Task: estimate the G0W0@ωB97X-D3(BJ)//ωB97X-D3(BJ) result for gaseous Cu(thd) (name: (2,2,6,6-tetramethyl-3,5-heptanedionato)copper) (remark: not checked against measurements).
Answer: binding energy of occupied level 25 (counted from the highest, with levels of like energy grouped) 20.6 eV, binding energy of occupied level 26 (counted from the highest, with levels of like energy grouped) 22.2 eV, binding energy of occupied level 27 (counted from the highest, with levels of like energy grouped) 23.3 eV, binding energy of occupied level 28 (counted from the highest, with levels of like energy grouped) 25.6 eV and binding energy of occupied level 29 (counted from the highest, with levels of like energy grouped) 31.1 eV

Q: What does G0W0@ωB97X-D3(BJ)//ωB97X-D3(BJ) give for gaseous Pt(MeCp)Me2 (name: dimethyl(methylcyclopentadienyl)platinum) (remark: not checked against measurements)?
A: The binding energy of occupied level 25 (counted from the highest, with levels of like energy grouped) is 21.8 eV, the binding energy of occupied level 26 (counted from the highest, with levels of like energy grouped) is 23.0 eV, the binding energy of occupied level 27 (counted from the highest, with levels of like energy grouped) is 24.3 eV and the binding energy of occupied level 28 (counted from the highest, with levels of like energy grouped) is 27.5 eV.

Q: What does G0W0@ωB97X-D3(BJ)//ωB97X-D3(BJ) give for gaseous MoO2(Me-amd) (name: (N,N'-dimethylacetamidinato)dioxomolybdenum) (remark: not checked against measurements)?
A: The binding energy of occupied level 25 (counted from the highest, with levels of like energy grouped) is 27.5 eV and the binding energy of occupied level 26 (counted from the highest, with levels of like energy grouped) is 30.2 eV.

Task: estimate the G0W0@ωB97X-D3(BJ)//ωB97X-D3(BJ) result for gaseous CuH(hfac) (name: (hexafluoroacetylacetonato)hydridocopper) (remark: not checked against measurements).
Answer: binding energy of occupied level 25 (counted from the highest, with levels of like energy grouped) 17.3 eV, binding energy of occupied level 26 (counted from the highest, with levels of like energy grouped) 17.7 eV, binding energy of occupied level 27 (counted from the highest, with levels of like energy grouped) 17.9 eV, binding energy of occupied level 28 (counted from the highest, with levels of like energy grouped) 18.9 eV, binding energy of occupied level 29 (counted from the highest, with levels of like energy grouped) 18.9 eV and binding energy of occupied level 30 (counted from the highest, with levels of like energy grouped) 18.9 eV